First-principles data

ZrS2 (space group P-3m1, trigonal) | the study of doping limits (r2SCAN+rVV10, against HSE06's band edges) | n-type doping limit below the conduction band minimum -0.73 eV
ZnAl2Se2S2 (space group C2, monoclinic) | the study of doping limits (r2SCAN+rVV10, against HSE06's band edges) | n-type doping limit below the conduction band minimum 0.53 eV | p-type doping limit relative to the valence band maximum 0.99 eV | max(n-type doping limit below CBM, p-type doping limit above VBM) 0.99 eV
InSbTe3 (space group R3m, rhombohedral) | the study of doping limits (r2SCAN+rVV10, against HSE06's band edges) | n-type doping limit below the conduction band minimum -0.14 eV | p-type doping limit relative to the valence band maximum -0.28 eV | lower of the two doping limits, each measured into the gap from its band edge -0.28 eV
orthorhombic CaSnO3 | the study of doping limits (r2SCAN, against HSE06's band edges) | n-type doping limit below the conduction band minimum -0.32 eV | p-type doping limit relative to the valence band maximum 1.47 eV
ordered AlSb0.5P0.5 (space group P-4m2, tetragonal) | the study of doping limits (r2SCAN, against HSE06's band edges) | n-type doping limit below the conduction band minimum -0.83 eV | p-type doping limit relative to the valence band maximum -0.61 eV
GaAl2N3 (space group Cm, monoclinic) | the study of doping limits (r2SCAN, against HSE06's band edges) | n-type doping limit below the conduction band minimum -0.17 eV | p-type doping limit relative to the valence band maximum 0.42 eV | max(n-type doping limit below CBM, p-type doping limit above VBM) 0.42 eV
Hg3CdSe4 (space group I-42m) | the study of doping limits (r2SCAN+rVV10, against HSE06's band edges) | n-type doping limit below the conduction band minimum -0.92 eV
Cu9SbAs2S12 (space group I-42m, tetragonal) | the study of doping limits (r2SCAN, against HSE06's band edges) | n-type doping limit below the conduction band minimum -0.006 eV | p-type doping limit relative to the valence band maximum -1.16 eV
NaSr2AlP3 (space group C2/m, monoclinic) | the study of doping limits (r2SCAN+rVV10, against HSE06's band edges) | n-type doping limit below the conduction band minimum 0.194 eV
CdInSbTe (space group R3m, rhombohedral) | the study of doping limits (r2SCAN+rVV10, against HSE06's band edges) | n-type doping limit below the conduction band minimum -0.263 eV
ordered AgGaTe0.5Se1.5 (space group C2, monoclinic) | the study of doping limits (r2SCAN, against HSE06's band edges) | n-type doping limit below the conduction band minimum 0.29 eV | p-type doping limit relative to the valence band maximum -0.04 eV | max(n-type doping limit below CBM, p-type doping limit above VBM) 0.29 eV
In7GaP8 (space group F-43m) | the study of doping limits (r2SCAN+rVV10, against HSE06's band edges) | n-type doping limit below the conduction band minimum -0.71 eV | p-type doping limit relative to the valence band maximum -0.38 eV
In2GaSb3 (space group I-4m2, tetragonal) | the study of doping limits (r2SCAN+rVV10, against HSE06's band edges) | n-type doping limit below the conduction band minimum -0.60 eV | p-type doping limit relative to the valence band maximum -0.78 eV | max(n-type doping limit below CBM, p-type doping limit above VBM) -0.60 eV
ordered ZnSn0.5Ge0.5P2 (space group I-4, tetragonal) | the study of doping limits (r2SCAN, against HSE06's band edges) | n-type doping limit below the conduction band minimum 0.39 eV | p-type doping limit relative to the valence band maximum -0.03 eV | lower of the two doping limits, each measured into the gap from its band edge -0.03 eV
ordered Hg0.2Cd0.8S (space group R3m, rhombohedral) | the study of doping limits (r2SCAN+rVV10, against HSE06's band edges) | n-type doping limit below the conduction band minimum -0.40 eV | p-type doping limit relative to the valence band maximum 0.14 eV
ordered In1.75Ga0.25O3 (space group C2/c, monoclinic) | the study of doping limits (r2SCAN, against HSE06's band edges) | n-type doping limit below the conduction band minimum -2.01 eV | p-type doping limit relative to the valence band maximum 1.10 eV
LaCuTeS (space group P21/c) | the study of doping limits (r2SCAN, against HSE06's band edges) | n-type doping limit below the conduction band minimum 0.32 eV | p-type doping limit relative to the valence band maximum -0.35 eV
Ba2SiS4 (space group Pnma, orthorhombic) | the study of doping limits (r2SCAN, against HSE06's band edges) | n-type doping limit below the conduction band minimum 1.43 eV
ScInTe3 (space group Cmc21, orthorhombic) | the study of doping limits (r2SCAN+rVV10, against HSE06's band edges) | n-type doping limit below the conduction band minimum 0.002 eV | p-type doping limit relative to the valence band maximum -0.24 eV
NaPt2Se3 (space group P63mc, hexagonal) | the study of doping limits (r2SCAN+rVV10, against HSE06's band edges) | n-type doping limit below the conduction band minimum 0.06 eV | p-type doping limit relative to the valence band maximum 0.43 eV | max(n-type doping limit below CBM, p-type doping limit above VBM) 0.43 eV
ordered Sn0.8Ge0.2Te0.8Se0.2 (space group R3m, rhombohedral) | the study of doping limits (r2SCAN+rVV10, against HSE06's band edges) | n-type doping limit below the conduction band minimum 0.59 eV | p-type doping limit relative to the valence band maximum -0.74 eV
Cu2Al2Se3S (space group C2) | the study of doping limits (r2SCAN+rVV10, against HSE06's band edges) | n-type doping limit below the conduction band minimum 1.285 eV | p-type doping limit relative to the valence band maximum -0.26 eV
trigonal Na4Ti5O12 | the study of doping limits (r2SCAN, against HSE06's band edges) | n-type doping limit below the conduction band minimum 0.07 eV | p-type doping limit relative to the valence band maximum 1.75 eV
Sb2Te3 (space group R-3m) | the study of doping limits (r2SCAN+rVV10, against HSE06's band edges) | n-type doping limit below the conduction band minimum 0.207 eV | p-type doping limit relative to the valence band maximum -0.54 eV